Simulation summary

Compound  Symmetry  Case  Theory  Remark  Result
cubic Y₂O₃  -  native O interstitial (Oᵢ), most stable geometry for each charge state  DFT-HSE06  not checked against measurements  V_rel (q = 0) 7.8 Å3; lowest (most negative or least positive) strain derivative of the formation energy among defect orientations, (001) biaxial tension, q = 0 -102 meV/%; maximum dE_f/dε over defect orientations for biaxial tensile strain in the (001) plane, charge state 0 -49 meV/%; strain derivative of the defect formation energy for uniaxial stress along [110] (tensile strain positive), charge state 0, minimum over defect orientations -77 meV/%; dE_f/dε for uniaxial stress ∥ [110] (ε > 0 in tension, q = 0, max. over orientations) 10 meV/%
wurtzite AlN  P6₃mc  defect pair of a Zr atom occupying an Al lattice site and a N-site vacancy (Zr_Al–V_N), most stable geometry for each charge state  DFT-r2SCAN  not checked against measurements  relaxation volume for q = -1, EF at the VBM 7.4 Å3; relaxation volume ΔV_rel of the -1 charge state, Fermi energy at the conduction band edge 0.7 Å3; ∂E^f/∂ε_biax, (001) plane, tensile ε > 0, q = -1, EF = VBM -261 meV/%; lowest slope of formation energy vs. tensile strain among defect orientations, uniaxial stress along [100], charge -1, Fermi level at the valence band maximum -126 meV/%; maximum strain derivative of the defect formation energy over orientations, uniaxial tension along [100], charge state -1, Fermi level at the VBM -77 meV/%
diamond cubic Si  Fd-3m  Co interstitial defect (Coᵢ), most stable configuration on the diffusion path  DFT-r2SCAN  this method missed its lab check  relaxation volume for q = +1, EF at the VBM 2.8 Å3; relaxation volume ΔV_rel of the +1 charge state, Fermi energy at the conduction band edge 0.0 Å3
InGaZnO₄  P2/m  defect pair of a N atom occupying an O lattice site and a N atom occupying an O lattice site (N_O–N_O), ordered cation arrangement, most stable geometry at each charge q  DD-r²SCAN  not checked against measurements  relaxation volume for q = -1, EF at the VBM 3.7 Å3; relaxation volume ΔV_rel of the -1 charge state, Fermi energy at the conduction band edge 0.1 Å3
m-HfO₂  -  Hg atom occupying a Hf lattice site (Hg_Hf), most stable geometry for each charge state  DFT-r2SCAN  not checked against measurements  relaxation volume for q = -1, EF at the VBM 8.6 Å3; relaxation volume ΔV_rel of the -1 charge state, Fermi energy at the conduction band edge 7.7 Å3
Ni₃Si  Pm-3m  off-center N on Si's site  DFT-r2SCAN  another form has nearly the same energy  defect relaxation volume (216-site supercell) 2.3 Å3; shortest defect–Ni distance 1.78 Å; N defect-atom offset from the site center, Δr 0.94 Å; Bader charge of the N defect atom -0.96 e
quartz (SiO₂)  P3₂21  P atom occupying a Si lattice site (P_Si), most stable geometry for each charge state  DFT-HSE06  not checked against measurements  relaxation volume for q = -1, EF at the VBM 7.5 Å3; relaxation volume ΔV_rel of the -1 charge state, Fermi energy at the conduction band edge -9.3 Å3; ∂E^f/∂ε_biax, (001) plane, tensile ε > 0, q = -1, EF = VBM -77 meV/%; lowest slope of formation energy vs. tensile strain among defect orientations, uniaxial stress along [100], charge -1, Fermi level at the valence band maximum -57 meV/%; maximum strain derivative of the defect formation energy over orientations, uniaxial tension along [100], charge state -1, Fermi level at the VBM -26 meV/%
zincblende GaAs  F-43m  defect pair of a Zr atom occupying a Ga lattice site and a Ga-site vacancy (Zr_Ga–V_Ga), most stable configuration on the diffusion path  DFT-PBEsol  a rival form or path lies close; the same calculation in r2SCAN missed its lab check  relaxation volume for q = -2, EF at the VBM -15.5 Å3; relaxation volume ΔV_rel of the -2 charge state, Fermi energy at the conduction band edge -49.8 Å3
β-SiC  -  defect pair of a P atom occupying a Si lattice site and a H interstitial defect (P_Si–Hᵢ), most stable geometry for each charge state  DFT-HSE06  the pair may not be bound; not checked against measurements  relaxation volume for q = +2, EF at the VBM -0.3 Å3; relaxation volume ΔV_rel of the +2 charge state, Fermi energy at the conduction band edge -1.1 Å3; lowest (most negative or least positive) strain derivative of the formation energy among defect orientations, (001) biaxial tension, charge state +2, Fermi level at the valence band maximum -4 meV/%; maximum dE_f/dε over defect orientations for biaxial tensile strain in the (001) plane, q = +2, EF at the VBM 26 meV/%; lowest slope of formation energy vs. tensile strain among defect orientations, uniaxial stress along [110], charge +2, Fermi level at the valence band maximum -23 meV/%; maximum strain derivative of the defect formation energy over orientations, uniaxial tension along [110], charge state +2, Fermi level at the VBM 29 meV/%
zincblende AlAs  -  As-on-Al antisite defect (As_Al), most stable geometry for each charge state  DFT-HSE06  not checked against measurements  V_rel (q = 0) 8.8 Å3; strain derivative of the formation energy in charge state 0 under tensile biaxial strain in the (001) plane -43 meV/%; strain coefficient of the formation energy for uniaxial stress along [110], tension positive, charge state q = 0 -21 meV/%
hcp Co  -  substitutional Hf impurity (Hf_Co)  DFT-PBEsol  the same calculation in RPBE missed its lab check  defect relaxation volume 8.2 Å3; dE_f/dε for biaxial strain in the (001) plane, tension positive -165 meV/%; strain coefficient of the formation energy for uniaxial stress along [100], tension positive -48 meV/%
CuAl₂  I4/mcm  V_Al migration, native-atom diffusion, not impurity diffusion  DFT-r2SCAN  -  defect-induced volume change upon relaxation, lowest-energy state -3.7 Å3; defect relaxation volume in the saddle-point configuration -1.0 Å3
HfSiO4  I41/amd  Ti on Hf's site, in its lowest form at each charge  DFT-HSE06  not checked against measurements  relaxation volume for q = -1, EF at the VBM -0.6 Å3; relaxation volume ΔV_rel of the -1 charge state, Fermi energy at the conduction band edge -4.6 Å3
diamond (C)  -  As-vacancy complex (As_C–V_C), most stable geometry for each charge state  DFT-HSE06  -  relaxation volume for q = -1, EF at the VBM 4.9 Å3; relaxation volume ΔV_rel of the -1 charge state, Fermi energy at the conduction band edge 4.1 Å3; ∂E^f/∂ε_biax, (001) plane, tensile ε > 0, q = -1, EF = VBM -254 meV/%; lowest slope of formation energy vs. tensile strain among defect orientations, uniaxial stress along [110], charge -1, Fermi level at the valence band maximum -300 meV/%; maximum strain derivative of the defect formation energy over orientations, uniaxial tension along [110], charge state -1, Fermi level at the VBM 49 meV/%
alpha-Al2O3  R-3c  C on Al's site, in its lowest form at each charge  DFT-r2SCAN  not checked against measurements  relaxation volume for q = -1, EF at the VBM 1.7 Å3; relaxation volume ΔV_rel of the -1 charge state, Fermi energy at the conduction band edge -6.3 Å3; ∂E^f/∂ε_biax, (001) plane, tensile ε > 0, q = -1, EF = VBM -67 meV/%; formation energy strain slope, uniaxial tension ∥ [100], q = -1, EF − E_VBM = 0 -23 meV/%
baddeleyite (ZrO₂)  -  Rh atom occupying a Zr lattice site (Rh_Zr), most stable geometry for each charge state  DFT-HSE06  not checked against measurements  relaxation volume for q = -3, EF at the VBM 6.1 Å3; relaxation volume ΔV_rel of the -3 charge state, Fermi energy at the conduction band edge 7.9 Å3; ∂E^f/∂ε_biax, (001) plane, tensile ε > 0, q = -3, EF = VBM -304 meV/%; formation energy strain slope, uniaxial tension ∥ [100], q = -3, EF − E_VBM = 0 -132 meV/%